Calculated properties

Task: estimate the ωB97M-V//ωB97X-D3(BJ) result for gaseous H3PO3 (name: phosphonic acid) (remark: not checked against measurements).
Answer: adiabatic ionization energy 10.62 eV

Q: What does rev-vdW-DF2 give for AlMe2(OiPr) adsorbed on bare CoSi2(111), ending in a Si-Co-Si trilayer (molecular adsorbate, areal density 0.91 nm⁻²) (remark: at best metastable, as a reacted form is lower in r2SCAN+rVV10)?
A: The shortest bond from adsorbate O to surface Si is 1.75 Å.

Task: estimate the LAK on r2SCAN geometries result for an O atom (bonded to 1 In, 1 Ga and 1 Zn; 2.97 Å from the defect) at interstitial H (charge -1; as H on metal; nearest metals Zn at 1.8 Å, In at 1.9 Å, Zn at 2.8 Å, Ga at 3.0 Å and Zn at 3.2 Å) in amorphous InGaZnO_x (In/Ga/Zn molar ratio 1/2/1) (remark: such values missed their lab check; a learned potential made the glass; usually not the lowest form at this charge; includes a lasting rearrangement of the glass).
Answer: quadrupole coupling C_Q of ¹⁷O 5.75 MHz

Q: What does PBEsol ΔSCF on r2SCAN+rVV10 geometries give for a C atom (in C13H17HfO; bonded to H, 2 C and Hf, and to Ru of the surface; one of 2 alike) of reacted Hf(MeCp)2Me(OMe) (split into C13H17HfO (on Ru) and CH3 (on Ru)) on Ru(0001) (clean surface) (surface coverage 0.63 nm⁻²) (remark: not checked against measurements; other products may be lower)?
A: The core-level C 1s binding-energy shift (relative to C bonded to H, 2 C and Hf in gaseous Hf(MeCp)2Me(OMe), 1.41, 1.42 and 2.54 Å from its heavy neighbours, after adding the adsorbate-free surface's work function) is 0.02 eV.

Q: What does ωB97M-V//ωB97X-D3(BJ) give for the gas-phase silylation Rh(CH2CHCHCH2)Cp + SiH4 → Rh(CH2CHCHCH2)(SiH3) + CpH?
A: The Eckart tunneling factor at the highest transition state (100 °C) is 1, the Eckart tunneling factor at the highest transition state (200 °C) is 1, the Eckart tunneling factor at the highest transition state (300 °C) is 1 and the Eckart tunneling factor at the highest transition state (400 °C) is 1.

Q: What does r2SCAN give for Al_C in diamond (carbon) (spin-polarized, total moment 2 μB at charge state +1 and 1 μB at charge state 0) (remark: less sure for a partly filled level; one charge would lose its carrier to a band; this method missed its lab check)?
A: The transition level above valence band (+1/0) is -0.08 eV and the transition level below conduction band (+1/0) is 4.44 eV.

Task: estimate the r2SCAN result for an ordered alloy formed by replacing 1 out of every 8 Al atoms with Cd in AlN (aluminum nitride) (P63mc) (wurtzite, charge-neutral Al7CdN8 supercell, space group P3m1, uniaxial tension along [0001], other stress components relaxed).
Answer: transverse strain (along [2-1-10], at 13.8% tensile strain) -1.9 %

Q: What does r2SCAN give for an extra In atom in amorphous sp²-bonded BN (charge +1, mean over cells) (remark: the glass is a bond-switching model)?
A: The Bader charge of In (at the transition state of migration) is 0.80 e, the net spin moment (at the transition state of migration) is 0 μB, the distance from In to its nearest atom (at the transition state of migration) is 2.36 Å and the strain energy of the glass (at the transition state of migration) is -0.28 eV.